According to r2SCAN+rVV10, NiSiSe3 (space group No. 12) (at 600 K) has a median group velocity of heat-carrying phonons along the direction of highest thermal conductivity of 2.5 km s⁻¹ and a median relaxation time of heat-carrying phonons along the highest-κ direction of 5.5 ps.